Li2AuSn (F-43m)
functional: r2SCAN
bulk modulus B_0: 65 GPa